Calculated properties

[DFT (PBEsol)] LiFeTi2O6 [R3], neutral O vacancy (site 1 of 2), 40-atom cell (remark: not the ground state): computed maximum gap around the Fermi energy = 0.421 eV, computed E_gap (HOMO-LUMO) = 0.000 eV
[HSE06 hybrid DFT] La2PtPdP2 [P-6m2], neutral P vacancy (next to 3 Pt), 24-atom cell, from the pure elements (remark: doubtful: it includes the strain energy of another functional's geometry): ΔEf = 3.47 eV
[r2SCAN-L] rhombohedral Ba2Pd6SiP [R-3m, #166], neutral native P interstitial, simulation box of 30 atoms: DOS within ~0.4 eV of EF = 0.349 states/eV per atom
[r2SCAN meta-GGA] hexagonal Al3NP2 [P6_3mc, #186]: a = 3.616 Å, lattice parameter c = 17.87 Å
[HSE06 hybrid DFT] monoclinic In3Al2N3P2(010) surface [Cm, #8], 7.2 Å slab: computed minimum direct band gap = 2.056 eV
[r2SCAN meta-GGA] hexagonal pentatitanium trisilicide, substitutional Nb on the Ti site (15-fold site), dopant: Nb, 5%: DOS within ~0.4 eV of EF = 0.667 states/eV per atom
[r2SCAN meta-GGA] GaAl2As3 [P3m1]: a = 4.013 Å, lattice parameter c = 9.825 Å, ρ = 4.223 g/cm^3, mean nearest-neighbour distance = 2.455 Å, minimum interatomic distance = 2.454 Å
[HSE06 hybrid DFT] orthorhombic dipotassium tritelluride [Pnma, #62], substitutional Cs on the K site, site fraction 1/24: ΔE_sub = 0.00 eV
[optB88-vdW] monoclinic ordered W0.6Mo0.4S1.4Se0.6 [Cm, #8], ultrathin sheet, 1L (remark: doubtful): hole effective mass (harmonic mean over directions) = 2.693 m₀
[DFT (PBEsol)] orthorhombic PtAg [Pmmn, #59], substitutional Au on the Ag site, site fraction 1/16: DOS within ~0.4 eV of EF = 0.480 states/eV per atom
[HSE06 hybrid DFT] monoclinic HfTa5C6 [C2/m, #12], substitutional Mn on the Ta site (site 3 of 3), site fraction 1/15: ΔE_sub = 2.75 eV
[DFT (PBEsol)] CuAg3Cd2Ge2Te8 [C2]: average volume per atom = 30.4 Å³ per atom
[HSE06 hybrid DFT] monoclinic Li2CaThTe4 [P2/m, #10], neutral missing Li atom (site 1 of 2), vs. pure elements, 32 atoms/cell (remark: doubtful: it includes the strain energy of another functional's geometry): ΔEf = 2.79 eV
[HSE06 hybrid DFT] tetragonal SrScHfPt2(100) surface [I-4m2, #119], 9.1 Å slab: computed band gap Eg = 0.00 eV
[GAM] monoclinic Rb2VSe5(001) surface [C2, #5], 14.8 Å slab (remark: not the ground state): DOS within ~0.2 eV of EF = 0.298 states/eV per atom, near-EF spin polarization = -3.03 %, largest atomic spin magnetic moment = 0.012 μ_B
[r2SCAN meta-GGA] tetragonal BaZn3Ga4 [P4/mmm, #123], substitutional Cd on the Ga site, site fraction 1/16: ΔE_sub = 0.34 eV